First-principles data

| crystal | space group | case | functional | surface energy [J m⁻²] |
|---|---|---|---|---|
| CuGeAsSe (11-20) surface | R3m | 3.9 Å film | DFT-r2SCAN | 0.44 |